Calculated properties

a-Si–Al–O–N (38 at.% Si, 2.9 at.% Al, 16.5 at.% O and 42.6 at.% N) | r2SCAN+rVV10 (remark: a learned potential made the glass) | average Born effective charge of Al: 2.76 e | average Born effective charge of N: -2.34 e | average Born effective charge of O: -1.99 e | average Born effective charge of Si: 3.28 e
amorphous 54.5HfO$_2$-20.1La$_2$O$_3$-9.7Al$_2$O$_3$-15.6ZrO$_2$ (mol%) | r2SCAN+rVV10 (remark: a learned potential made the glass) | k$_{min}$(300 K) in the Cahill-Pohl model: 0.87 W m⁻¹ K⁻¹ | Cahill minimum lattice thermal conductivity κ$_{min}$ at high temperature: 0.96 W m⁻¹ K⁻¹ | longitudinal sound speed c$_L$: 4.78 km/s | transverse acoustic velocity: 2.50 km/s